Computed values

gaseous SiF(OEt) (name: ethoxofluorosilicon) was studied in ωB97M-V without VV10//ωB97X-D3(BJ) (remark: not checked against measurements), where its α_iso (static, electronic) equals 8.65 Å3.